Q: What does PBE give for the (001) surface of Co3Ni2Si10 in C2/m (8.1 Å film)?
A: The surface formation energy is 1.94 J/m2.

Task: estimate the PBEsol result for the (100) surface plane of WTiO<sub>4</sub> in P-42<sub>1</sub>m, no. 113 (9.6 Å film) (remark: doubtful: it includes the strain energy of another functional's geometry).
Answer: surface formation energy 1.02 J/m2

Q: What does PBE give for the (010) surface plane of SnMg<sub>2</sub>S<sub>3</sub> in Immm, no. 71 (11.0 Å film) (remark: doubtful: it includes the strain energy of another functional's geometry)?
A: The surface formation energy is 0.17 J/m2.

Q: What does r2SCAN give for the (001) surface of CoAl5 in P2/m (13.0 Å film) (remark: doubtful: it includes the strain energy of another functional's geometry)?
A: The surface formation energy is 1.08 J/m2.

Q: What does PBEsol give for the (10-10) surface plane of Al<sub>2</sub>Ti<sub>4</sub>CN in P-3m1, no. 164 (7.9 Å film) (remark: doubtful: it includes the strain energy of another functional's geometry)?
A: The surface formation energy is 2.90 J/m2.

Q: What does BLYP give for the (11-20) surface plane of Ga<sub>3</sub>PAsSb in P3m1, no. 156 (8.1 Å film) (remark: doubtful: it includes the strain energy of another functional's geometry)?
A: The surface formation energy is 0.31 J/m2.

Task: estimate the LDA result for the (100) surface plane of β-Sn in I4<sub>1</sub>/amd, no. 141 (8.9 Å film) (remark: doubtful: it includes the strain energy of another functional's geometry).
Answer: surface formation energy 0.54 J/m2
Measurements on Sn (I41/amd) find a mean surface energy of 0.685 J/m² (solid-vapour, at the melting point).

Task: estimate the RPBE result for the (11-20) surface of LaY2LuO6 in P3m1 (5.5 Å film) (remark: doubtful: it includes the strain energy of another functional's geometry).
Answer: surface formation energy 1.13 J/m2

Task: estimate the PBEsol result for the (11-20) surface plane of NbAlN<sub>2</sub> in R-3m, no. 166 (8.7 Å film).
Answer: surface formation energy 2.88 J/m2

Task: estimate the EAM (force field) result for the (010) surface of WMo in Cmmm (9.0 Å film).
Answer: surface formation energy 2.38 J/m2

Q: What does RPBE give for the (100) surface of In2GaP3 in I-4m2 (6.1 Å film) (remark: doubtful: it includes the strain energy of another functional's geometry)?
A: The surface formation energy is 0.55 J/m2.

Task: estimate the LDA result for the (110) surface plane of α-Ta (13.9 Å film) (remark: doubtful: it includes the strain energy of another functional's geometry).
Answer: surface formation energy 2.65 J/m2
As measured, Ta (Im-3m) has a mean surface energy of 2.5 J/m² (solid at melting point).

Q: What does PET-MAD-S 1.6 (machine-learned potential) give for the (0001) surface plane of covellite CuS in P6<sub>3</sub>/mmc, no. 194 (13.5 Å film)?
A: The surface formation energy is 0.69 J/m2.

Task: estimate the BKS (force field) result for the (100) surface plane of low cristobalite (SiO<sub>2</sub>) (10.1 Å film).
Answer: surface formation energy 2.83 J/m2
Experimentally, SiO2 (amorphous) has a mean surface energy of 0.27 J/m² (surface enthalpy).

Q: What does r2SCAN give for the (001) surface plane of NbGaO<sub>4</sub> in C2/m, no. 12 (12.6 Å film) (remark: doubtful: it includes the strain energy of another functional's geometry)?
A: The surface formation energy is 0.70 J/m2.

Q: What does revPBE give for the (001) surface of Au in Im-3m (8.3 Å film) (remark: doubtful: it includes the strain energy of another functional's geometry)?
A: The surface formation energy is 0.84 J/m2.
In experiments on Au (fcc, Fm-3m), the mean surface energy is 1.4 J/m².

Task: estimate the PBEsol result for the (100) surface plane of η2-CuAl in C2/m, no. 12 (10.8 Å film).
Answer: surface formation energy 1.75 J/m2

Q: What does MACE-MPA-0 (machine-learned potential) give for the (010) surface plane of CaSrSi in Pnma, no. 62 (4.9 Å film)?
A: The surface formation energy is 0.46 J/m2.

Q: What does PBEsol give for the (001) surface of HfZrN2 in I41/amd (4.6 Å film) (remark: doubtful: it includes the strain energy of another functional's geometry)?
A: The surface formation energy is 1.77 J/m2.

Task: estimate the PBEsol result for the (001) surface plane of PtGe<sub>2</sub> in Pnnm, no. 58 (5.8 Å film).
Answer: surface formation energy 1.12 J/m2

Q: What does PBEsol give for the (010) surface of VW2Si6 in C2/m (6.7 Å film)?
A: The surface formation energy is 2.50 J/m2.

Task: estimate the r2SCAN result for the (001) surface plane of Al in Fm-3m, no. 225 (10.0 Å film).
Answer: surface formation energy 1.11 J/m2
When Al (Fm-3m) is measured, the mean surface energy is 1.14 J/m² (at 23-32% of melting temperature, possibly oxidized surface, void annealing).

Q: What does LDA give for the (110) surface plane of Ta<sub>2</sub>O<sub>5</sub> in Cmmm, no. 65 (11.0 Å film)?
A: The surface formation energy is 0.85 J/m2.

Task: estimate the PET-OMAD-S (machine-learned potential) result for the (11-20) surface plane of Al<sub>2</sub>O<sub>3</sub> in R3m, no. 160 (10.6 Å film).
Answer: surface formation energy 1.63 J/m2
In the lab, Al2O3 (phase not stated) shows a mean surface energy of 0.905 J/m² (polycrystal).

Q: What does PBE give for the (100) surface plane of AlB<sub>2</sub>N<sub>3</sub> in Imm2, no. 44 (5.5 Å film)?
A: The surface formation energy is 1.67 J/m2.

Q: What does PBEsol give for the (111) surface plane of Ru<sub>3</sub>Sb in Pm-3m, no. 221 (4.5 Å film)?
A: The surface formation energy is 1.39 J/m2.

Task: estimate the r2SCAN result for the (111) surface plane of geversite (PtSb<sub>2</sub>) (3.7 Å film) (remark: doubtful: it includes the strain energy of another functional's geometry).
Answer: surface formation energy 0.64 J/m2

Q: What does PBEsol give for the (110) surface plane of GeNiSi in F-43m, no. 216 (7.8 Å film)?
A: The surface formation energy is 1.10 J/m2.

Task: estimate the PW91 result for the (100) surface plane of MnVC in I-4m2, no. 119 (5.9 Å film) (remark: doubtful: it includes the strain energy of another functional's geometry).
Answer: surface formation energy 2.06 J/m2

Q: What does PBE+D4 give for the (010) surface plane of Ag<sub>2</sub>O<sub>3</sub> in Fdd2, no. 43 (12.9 Å film) (remark: doubtful: it includes the strain energy of another functional's geometry)?
A: The surface formation energy is 1.28 J/m2.

Task: estimate the r2SCAN+D4 result for the (110) surface of rutile MgF2 in P42/mnm (13.1 Å film).
Answer: surface formation energy 0.85 J/m2

Task: estimate the PET-OMAD-S (machine-learned potential) result for the (110) surface plane of Ti<sub>3</sub>HfN<sub>4</sub> in P4/mmm, no. 123 (10.9 Å film).
Answer: surface formation energy 1.31 J/m2